formula  system  method  remark  C_Q(⁶⁷Zn) [MHz]
a-InGaZnO$_{4}$ cooled at a rate of 3 × 10¹² K/s  Zn atom (bonded to 4 O; to 5 O without the defect; 2.49 Å from the defect) at an O vacancy holding one H (charge -1; as H on metal; the missing O was bonded to 1 In, 1 Ga and 2 Zn; nearest metals Ga at 1.7 Å, Zn at 1.9 Å, In at 2.4 Å, Zn at 2.5 Å and Ga at 3.5 Å)  LAK on r²SCAN geometries  such values missed their lab check; a learned potential made the glass; it may ionize in a larger cell; metals trap two of the electrons, and in HSE06 such forms are almost never as stable as charge +1  -36.6